Calculated properties

* Al2 Fe1 O1 Sn4 (P-3m1): LDA density of electronic states g(E) within roughly 0.2 eV on either side of the Fermi level 0.649 states/eV per atom, spin polarization near the Fermi level -20.38 %, maximum site-projected spin moment 1.846 μ_B
* MoSe2 (C2/m), on the lattice of MoTe2: rVV10 density of electronic states g(E) within roughly 0.2 eV on either side of the Fermi level 0.464 states/eV per atom
* Co4 Cu1 Ga2 Ni1 (R-3m): r²SCAN density of electronic states g(E) within roughly 0.2 eV on either side of the Fermi level 0.826 states/eV per atom, spin polarization near the Fermi level -55.64 %, maximum site-projected spin moment 1.378 μ_B
* C1 Ti6 (P-31m), at the lattice parameters of Sc6C: HSE density of electronic states g(E) within roughly 0.2 eV on either side of the Fermi level 0.387 states/eV per atom, elastic modulus C11 57.14 GPa, elastic modulus C12 6.43 GPa, elastic modulus C13 -32.28 GPa, elastic modulus C33 7.71 GPa, elastic modulus C44 21.29 GPa
* As2 In3 P1 (Immm): GGA-PBEsol density of electronic states g(E) within roughly 0.2 eV on either side of the Fermi level 0.544 states/eV per atom
* Ir7 Mo1 (P-6m2), at the lattice parameters of MoCo7: GGA-PBEsol (remark: doubtful) density of electronic states g(E) within roughly 0.2 eV on either side of the Fermi level 0.642 states/eV per atom
* Cr1 Ir3 (Pm-3m), +1.5% [111] uniaxial strain: HSE (remark: doubtful) density of electronic states g(E) within roughly 0.2 eV on either side of the Fermi level 0.510 states/eV per atom, spin polarization near the Fermi level 37.79 %, maximum site-projected spin moment 3.018 μ_B
* Sr4 Zn1 (I4/mmm), (100) biaxial strain, ε = +1.2%: r²SCAN density of electronic states g(E) within roughly 0.2 eV on either side of the Fermi level 1.004 states/eV per atom, strain energy 1.833 meV atom⁻¹, mean in-plane stress (negative in compression) 0.497 GPa
* Heusler TiNi2Ga (Fm-3m): r²SCAN+SOC density of electronic states g(E) within roughly 0.2 eV on either side of the Fermi level 0.793 states/eV per atom
* MnAl (Pm-3m), +2.4% biaxial strain in the (001) plane: MS1 density of electronic states g(E) within roughly 0.2 eV on either side of the Fermi level 0.579 states/eV per atom, mean Fermi velocity ⟨vF⟩ 4.197 10⁵ m/s, spin polarization near the Fermi level -9.91 %, maximum site-projected spin moment 2.586 μ_B, strain energy 8.832 meV atom⁻¹, mean in-plane stress (negative in compression) -4.549 GPa; vs observed: unstrained MnAl (τ, P4/mmm): ordered moment 1.94 μB (for Mn)
* As2 Co1 Rh1 (P-3m1): HSE density of electronic states g(E) within roughly 0.2 eV on either side of the Fermi level 0.435 states/eV per atom, mean Fermi velocity ⟨vF⟩ 6.793 10⁵ m/s, relative energy E_rel (reference: P21/m structure) 50.67 meV atom⁻¹
* Dy2 S2 Te1 (I4/mmm), at the lattice parameters of Ce2S2Te: r²SCAN-L density of electronic states g(E) within roughly 0.2 eV on either side of the Fermi level 1.126 states/eV per atom, spin polarization near the Fermi level -62.60 %, maximum site-projected spin moment 4.652 μ_B
* B3 Ga2 N1 P4 (R3m): revTPSS density of electronic states g(E) within roughly 0.2 eV on either side of the Fermi level 0.074 states/eV per atom
* Co1 Pd2 Pt1 Si4 (Pm): GGA-PBEsol density of electronic states g(E) within roughly 0.2 eV on either side of the Fermi level 0.275 states/eV per atom
* Ge7 Pb1 (P-4m2): GGA-PBEsol density of electronic states g(E) within roughly 0.2 eV on either side of the Fermi level 0.087 states/eV per atom, shear modulus (VRH average) 34.12 GPa, Young's modulus E in the Hill approximation 85.88 GPa, elastic modulus C11 108.2 GPa, elastic modulus C12 29.55 GPa, elastic modulus C13 41.30 GPa
* Al3 Cu1 Rh4 (Pmmm): OFR2 density of electronic states g(E) within roughly 0.2 eV on either side of the Fermi level 0.427 states/eV per atom